DFT results

dimolybdenum nitride (I4_1/amd, #141), Be(i) migration; r2SCAN; Q_Bader(Be), lowest-energy state: 0.95 e; μ(Be) in the lowest-energy state: 0 μ_B; ground-state relaxation volume: 8.2 Å^3; minimum Be-Mo distance in the ground state: 2.18 angstrom
Be dissolved interstitially in low-k organosilicate glass (SiCOH) with two CH3 groups for every three Si, charge 0, mean over cells' lowest sites; r2SCAN (remark: the glass is a bond-switching model); atoms-in-molecules (AIM) charge on Be: 1.73 e; total magnetization: 0.0 μ_B
Mo (Im-3m), Be migration by the vacancy mechanism, on Mo's site, paired with a vacancy of Mo; r2SCAN; QB(Be, TS) from Bader charge analysis: 0.70 e; Be magnetic moment at the saddle point: 0 μ_B; relaxation volume at the saddle point: -11.2 Å^3; closest Be-Mo contact in the saddle-point configuration: 2.67 angstrom
gold dialuminide (Fm-3m, #225), vacancy-assisted Be migration, on Al's site, paired with a vacancy of Al; r2SCAN; QB(Be, TS) from Bader charge analysis: 1.20 e; Be magnetic moment at the saddle point: 0 μ_B; relaxation volume at the saddle point: -7.3 Å^3; closest Be-Au contact in the saddle-point configuration: 2.46 angstrom; closest Be-Al contact in the saddle-point configuration: 2.50 angstrom